Computed values

1T-VS2 [P-3m1, no. 164], at 4.5 GPa by r²SCAN+D3(BJ) => density of states N(E) averaged over approximately E_F ± 0.2 eV 0.677 states/eV per atom, mean Fermi velocity ⟨v_F⟩ 3.425 10⁵ m/s
Pb5S2I6 [C2/m] by DFT (LDA) => calculated minimum vertical band gap 1.608 eV [expt.: optical gap = 2.0 eV (single crystal, 298 K, approximate value, reflectance)]
Ga4B3N7 [R3, no. 146] by DFT-PBEsol => cell volume per atom 8.7 Å3/atom
rutile VO2 [P42/mnm, no. 136], +1.5% shear strain between [110] and [001] by mBEEF => density of states N(E) averaged over approximately E_F ± 0.2 eV 0.447 states/eV per atom, spin polarization ratio near the Fermi energy 100 %, maximum site-projected spin moment 1.186 Bohr magnetons
RhNiAgAl3 intermetallic [Amm2, no. 38] by DFT-PBEsol => cell volume per atom 13.5 Å3/atom
iron zirconium germanide Fe6ZrGe4 [R-3m, no. 166], spins 120° order by DFT-PBEsol => average distance from each atom to its closest neighbor 2.448 angstrom
Ge2HgS2Te [P-3m1, no. 164], at 1.5 GPa by AM05 => density of states N(E) averaged over approximately E_F ± 0.2 eV 0.102 states/eV per atom
Ru7Ir intermetallic [P-6m2, no. 187] by MACE-MPA-0 (machine-learned potential) => C44 185.1 GPa, polycrystalline Poisson's ratio ν (Hill average) 0.255, aggregate compressional wave velocity V_P 6.947 km s⁻¹, transverse sound velocity v_t of the polycrystalline aggregate 3.984 km s⁻¹, θ_D^el 547.6 K